{"formula": "NaLi2O9", "sg": "Imm2", "xc": "HSE06", "calculated band gap Eg [eV]": 0.00}